ZnCd3As4O14 (C2) was studied in HISS+SOC (remark: doubtful: the cell and its end members may not have kept one structure), where its alloy formation enthalpy from the C2/c parent compounds Zn2As2O7 and Cd2As2O7 equals 6.110 meV per atom. Within DFT (PBEsol), CsMgCuSe2 (Cmme) is found to have a G_H of 11.33 GPa, an aggregate Young's modulus Y (VRH) of 29.07 GPa, a Poisson's ratio (Voigt–Reuss–Hill average) of 0.283, a longitudinal acoustic velocity (polycrystalline average) of 2.872 km s⁻¹, an isotropic aggregate V_S of 1.580 km s⁻¹ and a Debye temperature (elastic) of 173.3 K.